crystal & symmetry & method & remark & bulk modulus [GPa] & measured \\
\hline
cubic ordered LiMg$_{0.75}$Hg$_{0.25}$ & Im-3m & DFT-r2SCAN & - & 30 & - \\
rhombohedral GaAlPSb & R3m & DFT-PBEsol & - & 66 & - \\
InGaAlAs3 & P3m1 & DFT-PBEsol & - & 66 & - \\
cubic indium mononitride (InN) & F-43m & PBEsol+D3 & - & 128 & InN (wurtzite, P63mc): bulk modulus 144 GPa (X-ray diffraction) \\
orthorhombic Ag$_2$Co$_2$AlGaO$_6$ & Pmm2 & CHGNet 0.3.0 (machine-learned potential) & not the ground state; doubtful: it relaxed to a cell whose proportions differ from the given one's by over 8% & 69 & - \\
monoclinic cadmium titanium chloride (CdTiCl$_6$) & C2 & PBE+D3(BJ) & - & 13 & - \\
cubic perovskite barium metatitanate & - & DFT-PBE & - & 162 & bulk modulus 200 GPa (cubic perovskite) \\
orthorhombic ordered GaP$_{0.4}$As$_{0.6}$ & Imm2 & PET-OMAD-S+D3(BJ) (machine-learned potential) & - & 75 & - \\
InGa3Se4 & Cm & SevenNet-0+D3(BJ) (machine-learned potential) & - & 31 & - \\
orthorhombic Nb-W compound Nb$_2$W$_3$ & Fmmm & DFT-PBE & - & 246 & - \\
Fe2Co2PtNi & Amm2 & PET-OMat-S (machine-learned potential) & - & 167 & - \\
rhombohedral Pb$_4$SnSeTe$_4$ & R3m & PET-OMAD-S (machine-learned potential) & - & 42 & - \\